1. MnSi₂ (No. 139): hybrid DFT (HSE06) net magnetic moment 0.3 μB/atom